DFT results

| crystal | case | theory | remark | principal ¹¹⁵In hyperfine coupling constant of smallest magnitude [MHz] | indium-115 hyperfine tensor eigenvalue with the second-largest absolute value [MHz] | principal ¹¹⁵In hyperfine coupling constant of largest magnitude [MHz] |
|---|---|---|---|---|---|---|
| bixbyite In2O3 | pair made of a substitutional F impurity at the O site and a substitutional Zn impurity at the In site, charge +1, spin 1/2, on the In site with 6 O at a mean 2.19 Å, about C1 symmetry, nucleus: In with 6 O at 2.12 to 2.38 Å, 2.38 Å from the atom with the most spin | HSE | the isotropic part lacks core polarization | -158 | -164 | -164 |